formula, symmetry, method, V/N [Å³/atom]
trigonal Bi1 C2 Ta1, P3m1, PBE, 18.3